Calculated properties

Crystal, Case, Functional, Remark, ¹⁷O A_iso [MHz], Electron–nuclear dipolar coupling constant T for ¹⁷O (A∥ = A_iso + 2T) [MHz]
monoclinic hafnia, "Nb–vacancy complex (Nb_Hf–V_O), charge -2, spin 1/2, on the O site with 4 Hf at a mean 2.20 Å, about C1 symmetry, nucleus: O with 3 Hf at 2.03 to 2.15 Å, 3.5 Å from the atom with the most spin", r2SCAN on HSE06 geometries, in a test radical the isotropic part was over 25% off the all-electron value, -9.88, -3.33